Computed values

At the TASK on r²SCAN+rVV10 geometries level, 2H-MoSe2 (P63/mmc) with As on 1% of the Se sites (3.2×10²⁰ cm⁻³) (bulk layered crystal, periodic array of neutral dopants, at the undoped r2SCAN+rVV10 lattice, no spin-orbit coupling) (remark: the same calculation in HSE06 missed its lab check) shows a computed change in the band gap on doping (between the host-like band edges) of -0.033 eV.

At the HISS level, oxygen substituting for carbon in 4H-CSi (space group P6₃mc) (quasi-cubic (k) C site, total magnetic moment 1 μB for q = +1 and 0 μB for q = 0, metastable configuration for q = +1) shows a mass-weighted displacement ΔQ between the charge states (+1/0) of 4.20 amu^½ Å and a largest displacement of an atom between the charge states (+1/0) of 0.60 Å.

At the rev-vdW-DF2 level, amidinate ligand transfer to the Al/Ir-terminated IrAl(110) surface (AlH₂(Me-amd)* → AlH₂* + Me-amd*) (Me-amd: N,N'-dimethylacetamidinate) (remark: this method puts whole depositions too far uphill; a bond is so stretched that an adsorbate may be little more than its pieces) shows a reaction energy (each species adsorbed separately) of 0.90 eV.

According to RPBE//rev-vdW-DF2, the reaction Co(tmeda)Cl2(g) + 3 SiH4(g) → CoSi2(s) + tmeda(g) + SiCl2(g) + 6 H2(g) (tmeda: tetramethylethylenediamine) (remark: this method missed its lab check, putting depositions too far uphill) has an electronic reaction energy of -0.84 eV, a reaction free energy with each gas at 1 bar (200 °C) of -3.31 eV, a reaction free energy with each gas at 1 bar (300 °C) of -3.76 eV and a reaction free energy with each gas at 1 bar (400 °C) of -4.22 eV.